DFT results

- A15 Mo₃Al, (001) plane strained biaxially by +1.2%: PBE density of states N(E) averaged over approximately E_F ± 0.2 eV 0.460 states/eV per atom
- ScBP₂ (space group C2/m, No. 12), in the AlBP₂ lattice: SCAN density of states N(E) averaged over approximately E_F ± 0.2 eV 0.296 states/eV per atom
- Ti₂CO (space group R-3m, No. 166), (11-20) plane strained biaxially by -1%: LAK density of states N(E) averaged over approximately E_F ± 0.2 eV 0.385 states/eV per atom
- ZrMoCN (space group P3m1, No. 156), +3% axial strain in the [0001] direction: PBEsol density of states N(E) averaged over approximately E_F ± 0.2 eV 0.629 states/eV per atom, average Fermi velocity 3.382 10⁵ m/s, energy difference ΔE with respect to the unstrained lattice 10.93 meV per atom, applied uniaxial stress (σ > 0 for tension) 11.18 GPa